First-principles data

formula & system & theory & remark & shortest Co–Co bond length [Å] & largest bond length d(Co–Co) [Å] & surface–adsorbate Co–Si bond length [Å] \\
\hline
adsorbate-free Co (0001) facet & surface Co atom (bonded to 9 Co, and to Si of the adsorbate; level with the adsorbate-free surface's top heavy atom; one of 3 alike) beside reacted SiH2I2 (split into SiH (on Co), H (on Co) and 2 × I (on Co)), coverage 1.19 per nm² & r2SCAN+rVV10 & other products may be lower & 2.39 & 2.52 & 2.26 \\